Calculated properties

r2SCAN run on CdHg2Te3 [F222] (remark: doubtful: the k-mesh, or the interpolation on it, may be too coarse) finished: lattice parameter along the a axis = 3.313 angstrom, unit-cell parameter b = 8.203 angstrom, lattice parameter c = 24.81 angstrom